Calculated properties

| Crystal | Space group | System | Functional | Remark | Mean density of states in a window of roughly ±0.4 eV centred on EF [states/eV per atom] |
|---|---|---|---|---|---|
| Al₁₀InZn | C2/m | - | M06-SX | - | 0.267 |
| ReMoW₂S₈ | Imm2 | neutral molybdenum self-interstitial, 24-atom cell | r²SCAN | doubtful: the cells may differ in a second way, such as a distortion that only some of them made, so their differences needn't come from the stated change | 0.301 |